{"compound": "Sb substitution for Si at the (114)[1-10] symmetric tilt GB in C11b-type WSi2", "system": "solute replacing Si at 2.6 Å from the GB plane, coverage of 1 atom per 0.82 nm²", "method": "DFT (r2SCAN)", "remark": "not checked against measurements", "segregation energy E_seg (zero: solute substituting in bulk WSi2, negative: bound) [eV]": -0.24}
{"compound": "W substituting for Si at the coincidence interface of tetragonal WSi2(110) with Ti-terminated TiN(111)", "system": "one antisite atom per 0.71 nm², matched at 4:9 surface cells, rotated by 0.2°, TiN strained by 1.2% and 0.4%", "method": "DFT (PBEsol)", "remark": "not checked against measurements; an idealized interface, with no sites tried inside the TiN", "segregation energy at the most stable site, relative to a substitutional site in bulk WSi2 (negative = favorable segregation) [eV]": -2.45}
{"compound": "S substituting for W at the coincidence interface of tetragonal WSi2(110) with Si-terminated 3C-SiC(111)", "system": "one impurity atom per 0.71 nm², near-coincidence match of 4:9 surface cells, in-plane rotation 0.2°, misfit accommodated by straining SiC -1.7% and -2.5%", "method": "DFT (PBEsol)", "remark": "not checked against measurements; an idealized interface, with no sites tried inside the SiC; the solute relaxes over 1 Å off that site", "segregation energy at the most stable site, relative to a substitutional site in bulk WSi2 (negative = favorable segregation) [eV]": -3.38}
{"compound": "chlorine on W sites in the tetragonal WSi2(110) / Ta-terminated WC-type TaN(0001) coincidence interface", "system": "one impurity atom per 0.71 nm², near-coincidence match of 4:9 surface cells, in-plane rotation 0.2°, misfit accommodated by straining TaN 3.1% and 2.3%", "method": "RPBE", "remark": "not checked against measurements; an idealized interface, with no sites tried inside the TaN", "segregation energy at the most stable site, relative to a substitutional site in bulk WSi2 (negative = favorable segregation) [eV]": -3.01}